Computed values

D022 NbPd₃ (No. 139) / DFT (PBEsol) (remark: not checked against measurements) / G/A (ballistic) across (001) 0.475 ×10¹⁵ S/m² / G/A (ballistic) across (100) 0.596 ×10¹⁵ S/m² / G/A (ballistic) across (110) 0.636 ×10¹⁵ S/m² / G/A (ballistic) across (101) 0.570 ×10¹⁵ S/m² / G/A (ballistic) across (111) 0.618 ×10¹⁵ S/m² / ⟨G/A⟩ in the ballistic limit, averaged over all plane normals 0.568 ×10¹⁵ S/m²
cubic Bi₃Sr (No. 221), at the r2SCAN equilibrium geometry / HSE06 hybrid DFT (remark: without dispersion, so weakly bound layers or chains may lie too far apart) / G/A (ballistic) across (001) 0.568 ×10¹⁵ S/m² / G/A (ballistic) across (110) 0.563 ×10¹⁵ S/m² / G/A (ballistic) across (111) 0.578 ×10¹⁵ S/m²
orthorhombic AgBa (No. 62), relaxed using the r2SCAN functional, b the shortest axis and a the longest / r2SCAN meta-GGA / G/A (ballistic) across (001) 0.241 ×10¹⁵ S/m² / G/A (ballistic) across (100) 0.233 ×10¹⁵ S/m² / G/A (ballistic) across (010) 0.279 ×10¹⁵ S/m² / G/A (ballistic) across (110) 0.278 ×10¹⁵ S/m² / G/A (ballistic) across (101) 0.246 ×10¹⁵ S/m² / G/A (ballistic) across (011) 0.274 ×10¹⁵ S/m²
cubic AgLi₂Sn (No. 225), at the r2SCAN equilibrium geometry / r2SCAN meta-GGA (remark: the lattice has imaginary phonons at 295 K in one or more functionals) / G/A (ballistic) across (001) 0.687 ×10¹⁵ S/m² / G/A (ballistic) across (110) 0.721 ×10¹⁵ S/m² / G/A (ballistic) across (111) 0.733 ×10¹⁵ S/m²
hexagonal Ni₃Sn / DFT (PBEsol) (remark: not checked against measurements) / G/A (ballistic) across (0001) 0.847 ×10¹⁵ S/m² / G/A (ballistic) across (101̄0) 0.441 ×10¹⁵ S/m² / G/A (ballistic) across (112̄0) 0.461 ×10¹⁵ S/m² / G/A (ballistic) across (101̄1) 0.683 ×10¹⁵ S/m² / ⟨G/A⟩ in the ballistic limit, averaged over all plane normals 0.597 ×10¹⁵ S/m²
211 MAX phase AlCTa₂ / r²SCAN with spin–orbit coupling (remark: not checked against measurements) / G/A (ballistic) across (0001) 0.214 ×10¹⁵ S/m² / G/A (ballistic) across (101̄0) 0.622 ×10¹⁵ S/m² / G/A (ballistic) across (112̄0) 0.642 ×10¹⁵ S/m² / G/A (ballistic) across (101̄1) 0.614 ×10¹⁵ S/m² / ⟨G/A⟩ in the ballistic limit, averaged over all plane normals 0.526 ×10¹⁵ S/m²
NaCl-type LuS / DFT (PBEsol) (remark: not checked against measurements) / G/A (ballistic) across (001) 0.754 ×10¹⁵ S/m² / G/A (ballistic) across (110) 0.838 ×10¹⁵ S/m² / G/A (ballistic) across (111) 0.869 ×10¹⁵ S/m² / ⟨G/A⟩ in the ballistic limit, averaged over all plane normals 0.824 ×10¹⁵ S/m²
YNiAl2 (Cmcm), r2SCAN structure, axes a < c < b / DFT (PBEsol) / G/A (ballistic) across (001) 0.305 ×10¹⁵ S/m² / G/A (ballistic) across (100) 0.523 ×10¹⁵ S/m² / G/A (ballistic) across (010) 0.358 ×10¹⁵ S/m² / G/A (ballistic) across (110) 0.519 ×10¹⁵ S/m² / G/A (ballistic) across (101) 0.488 ×10¹⁵ S/m² / G/A (ballistic) across (011) 0.367 ×10¹⁵ S/m²
α-Bi₂Pt, relaxed using the r2SCAN functional, a the shortest axis and c the longest / HSE06 hybrid DFT (remark: without dispersion, so weakly bound layers or chains may lie too far apart) / G/A (ballistic) across (001) 0.182 ×10¹⁵ S/m² / G/A (ballistic) across (100) 0.168 ×10¹⁵ S/m² / G/A (ballistic) across (010) 0.175 ×10¹⁵ S/m² / G/A (ballistic) across (110) 0.167 ×10¹⁵ S/m² / G/A (ballistic) across (101) 0.173 ×10¹⁵ S/m² / G/A (ballistic) across (011) 0.181 ×10¹⁵ S/m²
YPt2Si (Pnma), r2SCAN structure, axes c < b < a / r2SCAN meta-GGA / G/A (ballistic) across (001) 0.346 ×10¹⁵ S/m² / G/A (ballistic) across (100) 0.247 ×10¹⁵ S/m² / G/A (ballistic) across (010) 0.361 ×10¹⁵ S/m² / G/A (ballistic) across (110) 0.299 ×10¹⁵ S/m² / G/A (ballistic) across (101) 0.310 ×10¹⁵ S/m² / G/A (ballistic) across (011) 0.331 ×10¹⁵ S/m²
orthorhombic CoHfP (No. 62), crystal structure from r2SCAN, cell edges b, a, c in order of increasing length / HSE06 hybrid DFT (remark: its Fermi surface is small, so slight doping could change this greatly) / G/A (ballistic) across (111) 0.0448 ×10¹⁵ S/m²
orthorhombic PtTaTe₅ (No. 63), relaxed using the r2SCAN functional, a the shortest axis and c the longest / r2SCAN meta-GGA (remark: without dispersion, so weakly bound layers or chains may lie too far apart) / G/A (ballistic) across (001) 0.203 ×10¹⁵ S/m² / G/A (ballistic) across (100) 0.253 ×10¹⁵ S/m² / G/A (ballistic) across (010) 0.0348 ×10¹⁵ S/m² / G/A (ballistic) across (110) 0.246 ×10¹⁵ S/m² / G/A (ballistic) across (101) 0.252 ×10¹⁵ S/m² / G/A (ballistic) across (011) 0.139 ×10¹⁵ S/m²
hexagonal CaZn₅ (No. 191) / HSE06 hybrid DFT (remark: not checked against measurements) / G/A (ballistic) across (0001) 0.564 ×10¹⁵ S/m² / G/A (ballistic) across (101̄0) 0.566 ×10¹⁵ S/m² / G/A (ballistic) across (112̄0) 0.595 ×10¹⁵ S/m² / G/A (ballistic) across (101̄1) 0.656 ×10¹⁵ S/m² / ⟨G/A⟩ in the ballistic limit, averaged over all plane normals 0.627 ×10¹⁵ S/m²
orthorhombic IrLu₃ (No. 62), after r2SCAN structural relaxation, unit cell with c < a < b / HSE06 hybrid DFT / G/A (ballistic) across (001) 0.267 ×10¹⁵ S/m² / G/A (ballistic) across (100) 0.235 ×10¹⁵ S/m² / G/A (ballistic) across (010) 0.280 ×10¹⁵ S/m² / G/A (ballistic) across (110) 0.256 ×10¹⁵ S/m² / G/A (ballistic) across (101) 0.249 ×10¹⁵ S/m² / G/A (ballistic) across (011) 0.276 ×10¹⁵ S/m²
pašavaite (Pb₂Pd₃Te₂), r²SCAN meta-GGA geometry, axes labelled b, c, a from longest to shortest / r²SCAN with spin–orbit coupling / G/A (ballistic) across (111) 0.214 ×10¹⁵ S/m²
hexagonal HgLaPd (No. 189), at the r2SCAN equilibrium geometry / r²SCAN with spin–orbit coupling / G/A (ballistic) across (0001) 0.521 ×10¹⁵ S/m² / G/A (ballistic) across (101̄0) 0.302 ×10¹⁵ S/m² / G/A (ballistic) across (112̄0) 0.302 ×10¹⁵ S/m² / G/A (ballistic) across (101̄1) 0.483 ×10¹⁵ S/m²
orthorhombic B₃Nb₂ (No. 63), after r2SCAN structural relaxation, unit cell with c < a < b / r²SCAN with spin–orbit coupling / G/A (ballistic) across (111) 0.728 ×10¹⁵ S/m²
TaV₂ Laves phase (No. 227), at the r2SCAN equilibrium geometry / r2SCAN meta-GGA / G/A (ballistic) across (001) 0.774 ×10¹⁵ S/m² / G/A (ballistic) across (110) 0.796 ×10¹⁵ S/m² / G/A (ballistic) across (111) 0.789 ×10¹⁵ S/m²
tetragonal Au₂Be (No. 139), at the r2SCAN equilibrium geometry / HSE06 hybrid DFT / G/A (ballistic) across (001) 0.841 ×10¹⁵ S/m² / G/A (ballistic) across (100) 0.876 ×10¹⁵ S/m² / G/A (ballistic) across (110) 0.849 ×10¹⁵ S/m² / G/A (ballistic) across (101) 0.866 ×10¹⁵ S/m² / G/A (ballistic) across (111) 0.865 ×10¹⁵ S/m²
MgZn2-type KNa₂, at the r2SCAN equilibrium geometry / r2SCAN meta-GGA (remark: a lower, magnetic state may exist) / G/A (ballistic) across (0001) 0.314 ×10¹⁵ S/m² / G/A (ballistic) across (101̄0) 0.314 ×10¹⁵ S/m² / G/A (ballistic) across (112̄0) 0.315 ×10¹⁵ S/m² / G/A (ballistic) across (101̄1) 0.330 ×10¹⁵ S/m²
hexagonal HfNi₃ (No. 194), at the r2SCAN equilibrium geometry / r2SCAN meta-GGA / G/A (ballistic) across (0001) 0.308 ×10¹⁵ S/m² / G/A (ballistic) across (101̄0) 0.163 ×10¹⁵ S/m² / G/A (ballistic) across (112̄0) 0.164 ×10¹⁵ S/m² / G/A (ballistic) across (101̄1) 0.245 ×10¹⁵ S/m²
C15 LuNi₂, at the r2SCAN equilibrium geometry / DFT (PBEsol) / G/A (ballistic) across (001) 0.458 ×10¹⁵ S/m² / G/A (ballistic) across (110) 0.479 ×10¹⁵ S/m² / G/A (ballistic) across (111) 0.490 ×10¹⁵ S/m²
D024 TiPd3 (P63/mmc), r2SCAN structure / r²SCAN with spin–orbit coupling / G/A (ballistic) across (0001) 0.248 ×10¹⁵ S/m² / G/A (ballistic) across (101̄0) 0.174 ×10¹⁵ S/m² / G/A (ballistic) across (112̄0) 0.176 ×10¹⁵ S/m² / G/A (ballistic) across (101̄1) 0.191 ×10¹⁵ S/m²
Heusler MgNi2In (Fm-3m), r2SCAN structure / HSE06 hybrid DFT / G/A (ballistic) across (001) 0.961 ×10¹⁵ S/m² / G/A (ballistic) across (110) 0.978 ×10¹⁵ S/m² / G/A (ballistic) across (111) 1.02 ×10¹⁵ S/m²